DFT results

an O vacancy with 2 La in place of 2 Hf beside it near the interface of orthorhombic HfO2(100) on amorphous SiO2, 0.3 Å into the orthorhombic HfO2 from interface 1
functional: HISS
remark: one site in one model; a hybrid's energy for a metal is a doubtful reference; not checked against measurements
passivation reaction energy (negative if exothermic) exchanging atoms with double hcp La and hcp Hf (Fermi level at mid-gap of orthorhombic HfO2): 1.59 eV